| formula | system | functional | remark | result |
|---|---|---|---|---|
| clean GaP(110) | etch step *PH + HCl(g) → Cl (on 1 Ga) + *PH-H (HCl splitting its H-Cl bond; once the site has reacted with 1 HCl), simulation cell with a 1.25 nm² cross-section parallel to the surface | r2SCAN+rVV10 | - | phosphorus-hydrogen distance in the transition-state geometry, for the bond that forms 1.68 angstrom; r(Cl-H) at the TS, bond broken 1.64 angstrom; lower bound on the imaginary frequency of the transition state 612 1/cm |
| amorphous oxide with a metal composition of In:Ga:Zn = 2:1:3 | In atom (with a share of the trapped electrons; neighbours O at 2.09, 2.12, 2.27 and 2.54 Å; nearest metal Zn at 2.54 Å; 5.04 Å from the defect) at interstitial H (charge -1; as a hydroxyl; nearest metals Zn at 2.3 Å, Zn at 2.4 Å, Zn at 2.5 Å, Zn at 2.6 Å and In at 2.8 Å) | HSE06 ΔSCF on r2SCAN geometries | not checked against measurements; a learned potential made the glass; metals trap two of the electrons, and in HSE06 such forms are almost never as stable as charge +1; includes a lasting rearrangement of the glass; without the cell's charged background, about 0.2 eV higher per unit of positive charge | In 3d core-level binding energy shift relative to the In average in the defect-free film -0.54 eV |